Simulation summary

SiO<sub>2</sub> (amorphous, ordinary density, from bond switching), one N2 molecule, at one cell's lowest site, centred 3.24 Å from the nearest atom of the undisturbed glass, closest contact N to O 3.15 Å / r2SCAN+rVV10 (remark: not checked against measurements; the glass is a bond-switching model) / solution energy (from the free gas, negative if bound): -0.29 eV / zero-point correction to the solution energy: 0.02 eV
SiH<sub>3</sub>/Ru(10-15), 1.35 nm² cell / optB88-vdW//rev-vdW-DF2 (remark: at best metastable in rev-vdW-DF2) / mean formation energy per adsorbate (0.7 per nm², against SiH4(g) and H2(g)): -2.26 eV / mean formation energy per adsorbate (5.2 per nm², against SiH4(g) and H2(g)): -2.11 eV / mean formation energy per adsorbate (5.9 per nm², against SiH4(g) and H2(g)): -2.06 eV
amorphous Al<sub>2</sub>O<sub>3</sub> surface with an OH density of 7.2 nm⁻², reaction O-H* + WCl5 → O-WCl4* + HCl at a full inhibitor layer of aniline (bound by aniline + OH* → C6H6N* + H2O; 4.5 per nm²), less one molecule per cell,, 1.11 nm² cell / HSE06-D3(BJ)//r2SCAN+rVV10 (remark: not checked against measurements; a surface atom is drawn up, over an unknown barrier; one patch of a glass that a learned potential made; the slab has a lower form) / reaction energy (from the separated reactants to the adsorbed products): 0.21 eV / reaction energy (from the separated reactants to the separated products): 0.46 eV
reaction cyclo[C(CH2CH3)(SiH)CHCHCHCH]* → (EtCp)* + SiH* on Ni/Si-terminated NiSi(010) (axes b < a < c) / rev-vdW-DF2 (remark: this method missed its lab check) / activation barrier from the adsorbed reactant: 0.72 eV
amorphous InGaZnO4 (cooled at 3 K/ps), O atom (bonded to 1 In, 1 Ga and 1 Zn; 3.87 Å from the defect) at an O vacancy (charge +2; the missing O was bonded to 1 In, 1 Ga and 1 Zn; nearest metals Zn at 2.3 Å, Zn at 2.8 Å, Ga at 3.0 Å, Ga at 3.0 Å and In at 3.2 Å) / HSE06 on r2SCAN geometries (remark: such values missed their lab check; a learned potential made the glass) / quadrupole coupling C_Q of ¹⁷O: 5.83 MHz
otherwise H-passivated Si(001)-2×1 surface with Ge as the topmost atomic layer, reaction GeH2* → Ge* + H2(g) (elimination from an adsorbed fragment; the group's H leaves with one of its own H atoms) bridging neighbouring atoms of two dimers in one row (Ge and Ge), 2.36 nm² cell / HSE06-D3(BJ)//r2SCAN+rVV10 (remark: not checked against measurements) / reaction energy (to the separated products): 0.60 eV / reaction energy (to the adsorbed products, before desorption): 0.56 eV / desorption energy of the gaseous product: 0.04 eV
a single Cl adatom on Ta(110) / transition-state theory on PBEsol with r2SCAN+rVV10's prefactor (remark: the same calculation in r2SCAN+rVV10 missed its lab check on barriers) / rate per path of hopping in the easiest direction (25 °C): 900000 s⁻¹ / rate per path of hopping in the easiest direction (100 °C): 1.6e+07 s⁻¹ / rate per path of hopping in the easiest direction (250 °C): 4.4e+08 s⁻¹ / rate per path of hopping in the easiest direction (400 °C): 2.7e+09 s⁻¹
bare Co(0001), reaction HfCp(NMe2)3 → Hf(NMe2)3* + C5H5* (HfCp(NMe2)3 = (cyclopentadienyl)tris(dimethylamido)hafnium), 0.84 nm² cell, gas at 10 Pa / transition-state theory on optB88-vdW//r2SCAN+rVV10 (remark: r2SCAN+rVV10 missed its lab check on sticking probabilities; crowded by its periodic images; from a constrained structure, not a true saddle; with estimated vibrations) / log10 of the net rate per site in s⁻¹, ignoring competing reactions (150 °C): 4.1 / log10 of the net rate per site in s⁻¹, ignoring competing reactions (250 °C): 4.1 / log10 of the net rate per site in s⁻¹, ignoring competing reactions (350 °C): 4.0 / log10 of the net rate per site in s⁻¹, ignoring competing reactions (450 °C): 3.1
F⁻-promoted Si–Ge bond hydrolysis of the SiGe cluster model SiH<sub>2</sub>(GeH<sub>3</sub>)-GeH<sub>3</sub> in water, 3 further explicit waters, etchant at 1 mol/L, direct path with no adduct / r2SCAN-D4/SMD//B3LYP-D4 (remark: this method missed its lab check; ωB97M-V's barriers for Ge and SiGe are far above those from measured etch rates) / Gibbs energy barrier at 25 °C (largest rise from the reactants or any minimum reached first): 92.2 kJ/mol / log10 of the Eyring rate per bond in s⁻¹ (25 °C, 1 mol/L of etchant): -3.4
dissociation of SiClN(C(CH<sub>3</sub>)(NCH<sub>3</sub>))(CH<sub>3</sub>)* into SiN(C(CH<sub>3</sub>)(NCH<sub>3</sub>))(CH<sub>3</sub>)* and Cl* on Ni-terminated δ-Ni<sub>2</sub>Si(100) (cell axes b < a < c) / rev-vdW-DF2 (remark: the surface itself rearranges) / Si-Cl distance in the transition state (breaking bond): 2.65 Å / magnitude of the transition state's imaginary frequency (rigid slab): 27 cm-1 / net Bader charge on the adsorbate in the transition state: -0.08 e / zero-point correction to the forward barrier: 0.00 eV
diamond cubic silicon, Au<sub>Si</sub>-F<sub>i</sub> pair, charge +1, spin 1/2, about Cs symmetry, nucleus: Si with 3 Si at 2.34 Å and 1 Au at 2.46 Å, with the most spin / r2SCAN on HSE06 geometries / net spin on the atom (in its Voronoi cell): 0.279 electrons
TiN (100), bare, reaction RuO4 → RuO3* + O* at a full inhibitor layer of N,N-dimethylaniline (bound by PhNMe2 → C8H10N* + ½ H2; 2.2 per nm²), 1.78 nm² cell / optB88-vdW//r2SCAN+rVV10 (remark: not checked against measurements; its electronic state is in doubt) / reaction energy (from the separated reactants to the adsorbed products): -5.14 eV